Computed values

| Formula | Symmetry | System | Theory | Remark | Result |
|---|---|---|---|---|---|
| L12 Fe3Pt | Pm-3m, cubic | As atom occupying a Fe lattice site, 1 in 24 | DFT (r2SCAN) | doubtful: the cells may differ in a second way, such as a distortion that only some of them made, so their differences needn't come from the stated change | N(E) within ~0.4 eV of EF 0.715 states/eV per atom; spin polarisation near the Fermi level -68.31 %; M_tot per cell 71.31 μB; largest atomic spin magnetic moment 3.180 μB |
| Ti6CuNi | P4/mmm, tetragonal | - | DFT (LDA) | doubtful: it includes the strain energy of another functional's geometry | mixing energy relative to Ti3Cu and Ti3Ni in the P4/mmm structure 10.73 meV per atom |
| KSnF3 | P21/m, monoclinic | Na atom occupying a K lattice site, 1 in 6 | DFT-PBEsol | - | substitution energy 0.40 eV |
| Ru3Co5 | Pmm2, orthorhombic | - | PBEsol+DMFT | - | long-time d-shell moment in the paramagnet (maximum over sites) 0.843 μB; largest equal-time local magnetic moment of any d shell 1.644 μB; ratio of the quasiparticle effective mass to the band mass 2.026 |
| InAl2Sb3 | C2, monoclinic | - | hybrid DFT (HSE06) | - | cell length a 14.05 Å; b lattice parameter 6.290 Å; unit cell dimension c 8.897 Å; ρ_calc 4.753 g/cc; mean nearest-neighbour distance 2.695 Å; lattice angle β of the conventional cell 108.4 ° |
| SrAg2SeTe(11-20) slab | P3m1, trigonal | 9.0 Å film | revTPSS | - | ionization potential 4.38 eV |
| GeSiC3 | R-3m | Al substituting for Si, 1 in 8 | DFT (r2SCAN) | - | cell length a 3.071 Å; unit cell dimension c 38.19 Å; average bond length at the dopant site (3 nearest neighbors) 1.944 Å; change in cell volume per atom 0.781 % |
| HgTeSe2 | - | As atom occupying a Se lattice site in a sheet, 1 in 24 | DFT (r2SCAN) | - | substitution energy 0.95 eV |
| cubic NbC | - | - | PBEsol+DMFT | - | long-time d-shell moment in the paramagnet (maximum over sites) 0.021 μB; largest equal-time local magnetic moment of any d shell 1.655 μB |
| breyite (CaSiO3) | P-1, triclinic | Cu atom occupying a Ca lattice site (site 3 of 3), 1 in 6 | DFT (r2SCAN) | doubtful: the result may have an error that comes from the set-up or the analysis | average bond length at the dopant site (6 nearest neighbors) 2.257 Å |
| CrPd2Au | P4/mmm, tetragonal | - | DFT (r2SCAN) | - | N(E) within ~0.4 eV of EF 0.844 states/eV per atom; spin polarisation near the Fermi level 59.22 %; G_VRH 59.72 GPa; modulus of elasticity (Hill average) 158.9 GPa; C11 210.4 GPa; C12 116.5 GPa |
| MgSc2Pd3 | P4/mmm, tetragonal | neutral Pd vacancy (next to 6 Pd and 8 Sc), 24-atom cell | r²SCAN+rVV10 | - | N(E) within ~0.4 eV of EF 0.553 states/eV per atom |
| HfZrNb2N4 | P-6m2 | neutral Hf vacancy, 32-atom cell, from the pure elements | DFT (r2SCAN) | - | formation enthalpy 1.66 eV |
| CrGaS3 | Cmc21, orthorhombic | - | optB88-vdW | - | largest atomic spin magnetic moment 2.848 μB |
| NbCr(1 1 0) slab | Pm-3m, cubic | 4.3 Å film | DFT (r2SCAN) | - | N(E) within ~0.2 eV of EF 1.000 states/eV per atom; spin polarisation near the Fermi level -23.59 %; largest atomic spin magnetic moment 2.536 μB |
| ZnHfO3 | Pnma | - | DFT-PBEsol | - | theoretical Eg 2.96 eV |